germanium/SiGe (25% Ge) heterojunction, (001) orientation, at the in-plane lattice constant of Si
functional: HSE06 + spin-orbit coupling
conduction band offset ΔEc (positive if lower in Ge): -0.316 eV
valence band offset ΔEv (positive if lower in Si0.75Ge0.25): 0.796 eV
computed bandgap of Ge: 0.455 eV
computed bandgap of Si0.75Ge0.25: 0.935 eV

Al0.375Ga0.625As0.6875P0.3125/gallium phosphide heterojunction, (001) orientation, at the in-plane lattice constant of In0.1875Al0.8125P
functional: HSE06 + spin-orbit coupling
conduction band offset ΔEc (positive if lower in Al0.375Ga0.625As0.6875P0.3125): -0.0952 eV
valence band offset ΔEv (positive if lower in GaP): 0.105 eV
computed bandgap of Al0.375Ga0.625As0.6875P0.3125: 1.90 eV
computed bandgap of GaP: 1.91 eV